## Sr2MnAuTe2F3 (R-3m)
HSE06 results
computed E$_{g}$^dir: 1.56 eV

## GeIrF8 (Pca21)
r2SCAN+rVV10 results
remark: the magnetic order is undecided
net magnetic moment μ: 0.10 μ_B/atom

## Co2PdGa2 (Immm)
r²SCAN results
G-modulus: 54 GPa
elastic modulus: 144 GPa

## tetragonal NbV$_{2}$Ga (P4$_{2}$/mmc), (201)-oriented surface
r²SCAN results
workfunction: 4.09 eV

## Fe2In2Th4GePO10 (P4mm, #99)
r2SCANh results
average volume per atom: 16.2 A^3/atom

## tetragonal Fe$_{2}$CuGe (P4/mmm)
r²SCAN results
average volume per atom: 12.3 A^3/atom

## tetragonal La$_{3}$GaP$_{4}$ (P-42$_{1}$c)
the learned potential PET-MAD, at its own relaxed structure and not DFT's results
volume V after geometry optimisation with a machine-learned force field: 24.05 A^3/atom
MLFF-predicted E$_{form}$ after MLFF relaxation: -1.211 eV per atom
energy relative to competing phases from a machine-learning potential at its own optimized geometries: 280 meV/atom

## tetragonal LiTh$_{3}$SbO$_{5}$ (P4/nmm), (103)-oriented surface
r²SCAN results
E$_{surf}$: 1.01 J/m²

## monoclinic CoPt$_{2}$Te$_{4}$ (C2/m)
r2SCAN+rVV10 results
ρ$_{calc}$: 10.21 g/cm^3
formation energy with respect to competing phases: 147 meV/atom
E$_{coh}$: 4.11 eV per atom
total DOS at the Fermi energy: 0.47 per eV per atom

## La3Mn2C3 (I4/mmm)
r²SCAN results
net magnetic moment μ: 0.00 μ_B/atom

## tetragonal ordered Mg$_{0.5}$Zn$_{0.5}$FeGe (P4/nmm)
r²SCAN results
computed energy gap: 0.00 eV

## tetragonal VTe (P4/nmm), (001)-oriented surface
r2SCAN+rVV10 results
E$_{surf}$: 0.18 J/m²

## orthorhombic Cr$_{4}$Tc$_{2}$NiAl$_{2}$B$_{6}$ (Cmmm)
r²SCAN results
average volume per atom: 9.6 A^3/atom

## LiHgPb2 (Cmmm)
r²SCAN results
ρ$_{calc}$: 10.44 g/cm^3
formation energy with respect to competing phases: 7 meV/atom
E$_{coh}$: 2.10 eV per atom
total DOS at the Fermi energy: 0.32 per eV per atom

## LiScCr2Si2 (P4mm), double counting: fixed, bands: r2scan, kelvin: 600
r2SCAN+DMFT at 600 K with a fixed double counting results
proportion of states on the magnetic ions at the poorer edge of the DMFT band gap, defined as 0 if the gap is absent or set by a broad band: 0.00 %

## Hf4FeC3P2 (P21/m)
r²SCAN results
average volume per atom: 13.5 A^3/atom

## orthorhombic Cs$_{2}$LiCl$_{3}$ (Pnma)
PBE0 results
average volume per atom: 34.0 A^3/atom

## MnCrRuO6 (P42nm), element: Ru
PBEsol+U+V (U and V by linear response) results
highest PBEsol+U+V on-site magnetic moment: 2.74 Bohr magnetons

## tetragonal AlPO$_{4}$ (P4$_{2}$/m), (123)-oriented surface
r²SCAN results
ionisation energy: 7.00 eV

## triclinic Zr(HPO$_{4}$)F$_{2}$ (P-1)
r2SCAN+rVV10 results
G-modulus: 17 GPa
elastic modulus: 43 GPa

## BaTa3Zn5 (P6/mmm)
r²SCAN results
remark: the magnetic order is undecided
net magnetic moment μ: 0.04 μ_B/atom

## SrMg2Pt (Cmcm)
r²SCAN results
ρ$_{calc}$: 5.52 g/cm^3
formation energy with respect to competing phases: -20 meV/atom
E$_{coh}$: 3.37 eV per atom
total DOS at the Fermi energy: 0.54 per eV per atom

## cubic V$_{3}$Ni$_{20}$P$_{6}$ (Fm-3m)
r²SCAN results
heat of formation: -0.40 eV per atom

## triclinic Ni$_{2}$MoO$_{5}$ (P-1)
r2SCAN+U results
ρ$_{calc}$: 5.82 g/cm^3
formation energy with respect to competing phases: 43 meV/atom
total DOS at the Fermi energy: 0.04 per eV per atom

## rhombohedral Ge$_{6}$AsTe$_{6}$Br$_{3}$ (R3m)
vdW-DF-cx results
ρ$_{calc}$: 5.03 g/cm^3
formation energy with respect to competing phases: 183 meV/atom

## ErMnO3 (Pnma)
r2SCAN+U results
G-modulus: 80 GPa
elastic modulus: 209 GPa

## orthorhombic ordered MnSn$_{0.5}$Si$_{0.5}$O$_{3}$ (Pnma)
the learned potential PET-OMATPES, at its own relaxed structure and not DFT's results
volume V after geometry optimisation with a machine-learned force field: 11.84 A^3/atom
MLFF-predicted E$_{form}$ after MLFF relaxation: -2.167 eV per atom
energy relative to competing phases from a machine-learning potential at its own optimized geometries: 96 meV/atom

## orthorhombic BeB$_{2}$O$_{4}$ (Cmc2$_{1}$)
r²SCAN results
net magnetic moment μ: 0.00 μ_B/atom

## triclinic BaTi$_{2}$PdAs$_{4}$ (P-1)
r²SCAN results
ρ$_{calc}$: 6.16 g/cm^3
formation energy with respect to competing phases: 39 meV/atom
E$_{coh}$: 4.33 eV per atom
total DOS at the Fermi energy: 0.35 per eV per atom

## tetragonal Pd$_{4}$S (P-42$_{1}$c)
r²SCAN results
K$_{0}$: 157 GPa

## trigonal ordered Sr$_{0.5}$Ca$_{0.5}$AuAs (P-3m1), (10-12)-oriented surface
r2SCAN+rVV10 results
E$_{surf}$: 0.88 J/m²

## orthorhombic Ca$_{2}$ZnP$_{2}$ (Cmc2$_{1}$)
r²SCAN results
decomposition energy for Zn(s) release: 0.67 eV per Zn atom
first-step mass loss due to Zn release: 31.5 %